First-principles data

aluminum trifluoride (AlF3), Al primary knock-on atom (PKA), α-AlF3 structure, bonded to 6 F, 176-atom cell at 0 K, kicked along [1 -0.81 -0.19 0.09], 38° from pointing at a bonded neighbour, on a line that passes 1.0 Å from the F atom 3.4 Å ahead, one trajectory after a recoil of 42.8 eV by r2SCAN molecular dynamics => recoil atom kinetic energy after 36.14 fs 2.10 eV, recoil atom kinetic energy after 55.73 fs 2.12 eV, recoil atom kinetic energy after 82.18 fs 0.39 eV, recoil atom kinetic energy after 120.06 fs 0.29 eV, recoil atom kinetic energy after 182.13 fs 0.66 eV, recoil atom kinetic energy after 269.69 fs 1.06 eV
tungsten(IV) selenide (WSe2), Se primary knock-on atom (PKA), 2H polytype, bonded to 3 W, 150-atom cell at 0 K, at r2SCAN+rVV10's lattice, kicked along [-0.18 -0.82 1 0.12], 50° from pointing at a bonded neighbour, on a line that passes 0.8 Å from the W atom 4.1 Å ahead, one trajectory after a recoil of 51.4 eV by r2SCAN molecular dynamics => recoil atom kinetic energy after 695.27 fs 0.39 eV, recoil atom kinetic energy after 1040.04 fs 1.62 eV, recoil atom kinetic energy after 1558.69 fs 0.02 eV
gallium(III) phosphide (GaP) in #216, P primary knock-on atom (PKA), bonded to 4 Ga, 144-atom cell at 0 K, kicked about 3° off [110], 33° from pointing at a bonded neighbour, on a line that passes 0.2 Å from the P atom 3.9 Å ahead, one trajectory after a recoil of 15.7 eV by r2SCAN molecular dynamics => recoil atom kinetic energy after 437.97 fs 0.40 eV, recoil atom kinetic energy after 650.37 fs 0.02 eV
indium gallium zinc oxide (InGaZnO4), O primary knock-on atom (PKA), layered, Ga/Zn-ordered structure, axes b < a < c, bonded to 3 In and 1 Zn, 182-atom cell at 0 K, kicked along [-0.12 -1 0.98], 48° from pointing at a bonded neighbour, on a line that passes 0.6 Å from the Ga atom 4.5 Å ahead, one trajectory after a recoil of 15.7 eV by r2SCAN molecular dynamics (remark: may be off, as a trajectory didn't conserve energy well) => recoil atom kinetic energy after 314.39 fs 0.16 eV, recoil atom kinetic energy after 468.13 fs 0.13 eV
antimony tritelluride (Sb2Te3), Te primary knock-on atom (PKA), tetradymite structure, bonded to 6 Sb, 140-atom cell at 0 K, at r2SCAN+rVV10's lattice, kicked about 3° off the line of one of its bonds, towards that neighbour, 3° from pointing at a bonded neighbour, 132° from the c axis, on a line that passes 0.2 Å from the Sb atom 3.2 Å ahead, one trajectory after a recoil of 9.09 eV by r2SCAN molecular dynamics => recoil atom kinetic energy after 8.04 fs 8.89 eV, recoil atom kinetic energy after 11.11 fs 8.69 eV, recoil atom kinetic energy after 17.37 fs 7.93 eV, recoil atom kinetic energy after 24.02 fs 6.37 eV, recoil atom kinetic energy after 36.49 fs 1.88 eV, recoil atom kinetic energy after 51.8 fs 0.04 eV
boron nitride (BN) in #216, N primary knock-on atom (PKA), bonded to 4 B, 184-atom cell at 0 K, kicked about 3° off [-1-1-1], 3° from pointing at a bonded neighbour, on a line that passes 0.1 Å from the B atom 1.6 Å ahead, one trajectory after a recoil of 97.2 eV by r2SCAN molecular dynamics => recoil atom kinetic energy after 25.89 fs 4.81 eV, recoil atom kinetic energy after 38.9 fs 2.47 eV, recoil atom kinetic energy after 58.43 fs 1.62 eV, recoil atom kinetic energy after 86.86 fs 0.73 eV, recoil atom kinetic energy after 129.97 fs 0.10 eV, recoil atom kinetic energy after 196.2 fs 0.21 eV
molybdenum(IV) sulfide (MoS2), Mo primary knock-on atom (PKA), 2H polytype, bonded to 6 S, 150-atom cell at 0 K, at r2SCAN+rVV10's lattice, kicked along [-1 0.73 0.27 -0.02], 55° from pointing at a bonded neighbour, on a line that passes 0.8 Å from the Mo atom 3.1 Å ahead, one trajectory after a recoil of 42.8 eV by r2SCAN molecular dynamics => recoil atom kinetic energy after 6.13 fs 39.23 eV, recoil atom kinetic energy after 10 fs 35.01 eV, recoil atom kinetic energy after 14.1 fs 30.93 eV, recoil atom kinetic energy after 20.09 fs 22.60 eV, recoil atom kinetic energy after 29.91 fs 9.34 eV, recoil atom kinetic energy after 46.35 fs 2.82 eV
ordered In0.5Ga0.5As, Ga primary knock-on atom (PKA), CuAu-ordered zinc blende structure, bonded to 4 As, 144-atom cell at 0 K, kicked about 3° off [100], 51° from pointing at a bonded neighbour, on a line that passes 1.9 Å from the As atom 4.5 Å ahead, one trajectory after a recoil of 17.2 eV by r2SCAN molecular dynamics => recoil atom kinetic energy after 58.63 fs 8.46 eV, recoil atom kinetic energy after 87.43 fs 0.68 eV, recoil atom kinetic energy after 130.37 fs 0.08 eV, recoil atom kinetic energy after 193.68 fs 0.01 eV, recoil atom kinetic energy after 291.18 fs 0.22 eV, recoil atom kinetic energy after 440.26 fs 0.06 eV